Simulation summary

[PBEsol on HSE06 geometries] 4H-SiC in P63mc, C on Si's site next to Mg on Si's site, 4H polytype, charge +1, spin 3/2, on the hexagonal site of Si and the quasi-cubic site of Si, about Cs symmetry, nucleus: Si with 4 C at 1.85 to 1.89 Å, 4.48 Å from the atom with the most spin, mean of 2 alike (remark: the isotropic part lacks core polarization): isotropic ²⁹Si hyperfine coupling a = 6.11 MHz, axial ²⁹Si hyperfine coupling b (A∥ = a + 2b) = -0.65 MHz
[DD-PBE0 on HSE06 geometries] Si, defect pair of a Mn interstitial defect and a substitutional Au atom, charge -1, spin 5/2, about C3v symmetry, nucleus: Si with 4 Si at 2.32 to 2.36 Å, 4.82 Å from the atom with the most spin, mean of 3 alike (remark: sensitive to the k-mesh; the isotropic part lacks core polarization): isotropic ²⁹Si hyperfine coupling a = -11.6 MHz, axial ²⁹Si hyperfine coupling b (A∥ = a + 2b) = -1.21 MHz